Simulation summary

Ag2FeSnS4 in I-42m by HSE06 -> theoretical smallest direct band-gap energy Eg,dir 1.71 eV, theoretical electronic band gap Eg with SOC included 1.70 eV
BiBa2Cl in R-3m by r²SCAN+rVV10 -> principal component of the electric field gradient at the barium site 6.90 ×10²¹ V/m², quadrupole asymmetry parameter for barium 0.00, Ba quadrupolar coupling constant CQ (absolute value) 39.4 MHz, maximum barium nuclear quadrupole resonance (NQR) frequency 19.7 MHz, principal component of the electric field gradient at the bismuth site 17.6 ×10²¹ V/m², quadrupole asymmetry parameter for bismuth 0.00
La2Ti3O9 in P21 by r2SCAN -> C11 94.9 GPa, C12 47.6 GPa, C13 71.6 GPa, C22 161 GPa, C23 56.4 GPa, C33 204 GPa
Ca2Rh2Ge in C2/c by r2SCAN -> C44 30.3 GPa, C55 38.4 GPa, C66 39.3 GPa, C15 -20.0 GPa, C25 0.8 GPa, C35 -8.0 GPa
ScSrH5 in C2/c by r2SCAN -> r2SCAN band gap without spin-orbit coupling 1.87 eV
SnLa4SbO in Cmcm by r²SCAN+rVV10 -> density of states at the Fermi level with spin-orbit coupling 0.57 per eV per atom
Ga4AuCa5 in P4/mmm by r2SCAN -> unscreened free-carrier plasma energy ħω_p 5.82 eV, smallest eigenvalue of the unscreened plasma frequency tensor 5.11 eV, lowest plasmon excitation energy 11.31 eV, plasmonic figure of merit −ε′/ε″ at 633 nm 1.2, total solar absorptance of an opaque surface 29 %, VLT (10 nm film) 43 %
Zn5Ni5La2 in Pmmm by r2SCAN -> interband imaginary permittivity ε″ at 0.5 eV 89, interband imaginary permittivity ε″ at 0.75 eV 47, interband imaginary permittivity ε″ at 1 eV 32, interband imaginary permittivity ε″ at 1.25 eV 25, interband imaginary permittivity ε″ at 1.5 eV 20, interband imaginary permittivity ε″ at 2 eV 17
BiAu2Ba2 in Immm by r²SCAN+rVV10 -> lightness in the CIE L*a*b* color space 76, a* -2, yellowness (b*) -2, chroma C* 3
Dy2NdK3Se6 in C2/m by r²SCAN+rVV10 (remark: 4f levels left out) -> E_hull 3 meV atom⁻¹, volumetric mass density 5.05 g/cc
Zr3TeCl7 in P3m1 by r²SCAN+rVV10 -> electron effective mass 10.00 m_e
Y3Mg2CrS8 in R-3m by r2SCAN -> Y 4d electron count per atom (filled states) 1.7, Cr 3d electron count per atom (filled states) 4.6, occupied Cr 3d band centre relative to the VBM -1.71 eV, S 3p electron count per atom (filled states) 4.9, occupied S 3p band centre relative to the VBM -1.82 eV